First-principles data

Task: estimate the PBE result for Mg₂PbN₂ (P3̄m1).
Answer: lowest q = 0 optical phonon frequency ν_opt (minus sign if imaginary) 57.18 1/cm